Calculated properties

PBEsol predicts that the band of the O-H stretch of weakly hydrogen-bonded OH bonded to Si (the lower in wavenumber of 2 such; one mode per cell) at the reacting site before the step Sn-O-H* + HfCl4 → Sn-O-HfCl3* + HCl (earlier: SnCl4 binds at O-H and loses Cl as HCl, then H2O replaces the grafted group's Cl with OH, releasing HCl (three times)) on α-cristobalite SiO2(101) with 4.9 single silanols per nm² (1.6 nm² cell) (remark: not checked against measurements; rough, from few k-points) has a per-cell infrared absorption intensity summed over x and y in the surface plane of 540 km/mol.